F-terminated amorphous HfO2 (6.7 F nm⁻²), reaction [C2H6N]* + MoCl5 → Cl* + [C2H6N]MoCl4 at a full inhibitor layer of (dimethylamino)trimethylsilane (bound by SiMe3(NMe2) + F* → C2H6N* + SiC3H9F; 2.5 per nm²), 1.19 nm² supercell / r2SCAN+rVV10 (remark: an unconfirmed saddle; one patch of a glass that a learned potential made; the slab has a lower form) / Bader charge of the reacting Hf atom at the transition state 2.69 e / Bader charge of the reacting N atom at the transition state -0.91 e / Bader charge of the reacting Mo atom at the transition state 1.88 e / Bader charge of the reacting Cl atom at the transition state -0.62 e
amorphous SiO2 with 4.1 OH per nm², carrying the product of O-H* + MoCp2H2 → O-MoH(C5H5)2* + H2, reaction MoH(C5H5)2* + H2 → MoH2(C5H5)2* + H* (with that H on an atom that held the fragment, and then MoC10H12 leaves to the gas), 1.45 nm² cell / r2SCAN+rVV10 (remark: not checked against measurements; an approximate top, which may be no true saddle; one patch of a glass that a learned potential made; the precursor's own reaction is doubtful; the slab has a lower form) / activation barrier (from the adsorbed state) 1.22 eV / transition-state energy (relative to the separated reactants) 1.08 eV